Simulation summary

O1-NiO2 (space group P-3m1) / HSE06+D3(BJ) / calculated minimum direct energy gap: 2.579 eV
Ag3Al2GaSe6 (space group P31m) / PET-OMat-S (machine-learned potential) / V/N: 22 Å³/atom